First-principles data

zinc-blende InP, Os_In center, in its lowest form at each charge | r²SCAN | relaxation volume in charge state +1 with the Fermi level at the valence band maximum -14.7 Å^3 | V_rel (q = +1, EF = CBM) -1.0 Å^3 | strain derivative of the defect formation energy, dE_f/dε, for biaxial tension in the (001) plane, q = +1, EF at the VBM 57 meV/% | strain sensitivity of the charged-state formation energy at the VBM, q = +1, uniaxial tensile stress along [110], signed per unit tensile strain 28 meV/%
alpha-Al2O3 [R-3c], C on O's site next to La on Al's site, in its lowest form at each charge | r²SCAN (remark: not checked against measurements) | relaxation volume in charge state -1 with the Fermi level at the valence band maximum 25.0 Å^3 | V_rel (q = -1, EF = CBM) 17.0 Å^3
C [#227], V_C-Mg_C, in its lowest form at each charge | DD-r2SCAN | relaxation volume in charge state -2 with the Fermi level at the valence band maximum 6.4 Å^3 | V_rel (q = -2, EF = CBM) 4.6 Å^3 | strain derivative of the defect formation energy, dE_f/dε, for biaxial tension in the (001) plane, q = -2, EF at the VBM -333 meV/% | strain derivative of the defect formation energy for uniaxial stress along [110] (tensile strain positive), charge state -2, EF at the VBM, minimum over defect orientations -255 meV/% | upper limit over orientations of the formation energy vs. tensile strain slope, uniaxial stress along [110], charge -2, Fermi energy at the valence band edge -75 meV/%
anatase TiO2 [I41/amd], N on O's site next to Y on Ti's site, in its lowest form at each charge | r²SCAN (remark: not checked against measurements) | relaxation volume in charge state +1 with the Fermi level at the valence band maximum 21.6 Å^3 | V_rel (q = +1, EF = CBM) 21.0 Å^3
bcc W, V_W-Ta_W, in the lowest form on its migration path | RPBE (remark: the same calculation in PBEsol missed its lab check) | relaxation volume -3.6 Å^3
NbN [#187], C bound to the Nb vacancy, C next to 1 N, host N displaced off the lattice sites | r²SCAN (remark: rough, from a coarse k-mesh) | relaxation volume -0.4 Å^3
α-GaN, Fe_Ga-B_Ga, in its lowest form at each charge | HSE (remark: not checked against measurements) | relaxation volume in charge state +1 with the Fermi level at the valence band maximum -6.7 Å^3 | V_rel (q = +1, EF = CBM) -0.6 Å^3 | strain derivative of the defect formation energy, dE_f/dε, for biaxial tension in the (001) plane, q = +1, EF at the VBM 68 meV/% | strain derivative of the defect formation energy for uniaxial stress along [100] (tensile strain positive), charge state +1, EF at the VBM, minimum over defect orientations -12 meV/% | upper limit over orientations of the formation energy vs. tensile strain slope, uniaxial stress along [100], charge +1, Fermi energy at the valence band edge 77 meV/%
bixbyite In2O3 [Ia-3], Mg on In's site next to a vacancy of In, in its lowest form at each charge | HSE (remark: not checked against measurements) | relaxation volume in charge state -1 with the Fermi level at the valence band maximum -1.4 Å^3 | V_rel (q = -1, EF = CBM) -7.3 Å^3